compound	case	functional	remark	result
a-Si$_3$N$_4$ with 4.3 NH$_2$/nm² and 4.3 NH/nm²	etch step (*N)2(*NH)Si(NH2) + HF(g) + NH3(g) → (*N)2SiF(NH2)···*NH2 + NH3(g) (HF adding across the Si-N back bond (to *NH), with NH3 as the proton's relay), at the Si that starts bonded to N at 1.71, N at 1.71, N at 1.81 and N at 1.85 Å, 1.16 nm² cell	r2SCAN+rVV10	its edge-sharing tetrahedra may be unusually reactive; one patch of a glass that a learned potential made; one site of one small amorphous model; other bonds change too; the surface is metastable, as it has a lower form	ΔZPE of reaction (isolated reactants to isolated products) 0.14 eV
amorphous InGaZnO_x (In/Ga/Zn molar ratio 1/3/6)	H atom (neighbours Ga at 1.60 Å (which has 4 O), Zn at 1.84 Å (4 O); nearest O at 2.32 and 2.49 Å) at an O vacancy with one H 3.7 Å away (charge -1; as H on metal; the missing O was bonded to 1 Ga and 3 Zn; the metals nearest to the vacant site are Ga at 1.3 Å, Ga at 1.7 Å, Zn at 2.3 Å, Zn at 3.3 Å and Zn at 3.4 Å)	r²SCAN	such values missed their lab check, which had only other elements; a learned potential made the glass; metals trap two of the electrons, and in HSE06 such forms are almost never as stable as charge +1	NQCC C_Q for ²H 0.058 MHz; η (EFG) 0.56
amorphous InGaZnO_x (In/Ga/Zn molar ratio 1/1/4)	O atom (bonded to 1 In and 3 Zn; 3.43 Å from the defect) at an O vacancy holding one H (charge -1; as H on metal; the missing O was bonded to 1 Ga and 2 Zn; nearest metals Ga at 1.6 Å, Zn at 1.7 Å, Zn at 2.3 Å, Zn at 3.1 Å and Zn at 3.2 Å)	r²SCAN	such values missed their lab check; a learned potential made the glass; metals trap two of the electrons, and in HSE06 such forms are almost never as stable as charge +1	C_Q (e²qQ/h) of ¹⁷O 3.74 MHz; η (EFG) 0.75
Ni substituting for Al at the Σ3 (111)[1-10] symmetric tilt grain boundary in CsCl-type RuAl	1.62 solute atoms per nm²	RPBE	not checked against measurements	segregation energy at the most favourable site relative to the corresponding bulk RuAl site, negative if bound -0.31 eV
(101)-oriented alpha-cristobalite SiO$_2$ with 4.9 Q3 Si-OH surface sites per nm²	band of the O-H stretch of weakly hydrogen-bonded OH bonded to Si (one mode per cell) at the reacting site before the step O-HfCl3* + H2 → O-HfHCl2* + HCl (earlier: HfCl4 binds at O-H and loses Cl as HCl), 1.6 nm² cell	r2SCAN+rVV10	-	average bond length for the stretching mode 0.963 Å; Cartesian force constant of the bonded pair projected onto the bond axis 48.8 eV/Å²; H-bond length d(H···Cl) 2.59 Å
the reaction Cu(Me-amd)* + H* → Cu* + HMe-amd* on Al/Cu-terminated θ-CuAl2(101)	HMe-amd: N,N'-dimethylacetamidine, Me-amd: N,N'-dimethylacetamidinate	rev-vdW-DF2	this method missed its lab check	E$_a$ relative to separately adsorbed reactants 1.31 eV
corundum (aluminum oxide)	Ta in an interstitial position, net spin 1 μB at charge 0 and 2 μB at charge -1, in a metastable form at charge 0	HSE	one charge is never the lowest (negative U); the spin is unsure; one vibration describes it poorly; such values missed their lab check	Huang–Rhys factor in charge state 0, starting from the geometry of charge state -1 47; 1D effective phonon energy ħΩ, charge 0, 0/-1 CCD 41 meV; 1D effective phonon energy ħΩ, charge -1, 0/-1 CCD 47 meV; emission linewidth at 0 K for hole capture by the -1 charge state 0.52 eV
4H-silicon carbide	pair made of a C-on-Si antisite defect and a Mg dopant on a Si site, 4H polytype, charge -1, spin 1/2, on the quasi-cubic site of Si and the quasi-cubic site of Si, about C1 symmetry, nucleus: C with 3 Si at 1.82 to 1.83 Å and 1 Mg at 2.08 Å, 3.42 Å from the atom with the most spin	DD-PBE0 on HSE06 geometries	rough, as it's sensitive to the k-mesh	isotropic ¹³C hyperfine coupling constant 4.30 MHz; anisotropic ¹³C HFC A$_{aniso}$ (A∥ = A$_{iso}$ + 2A_aniso) 3.05 MHz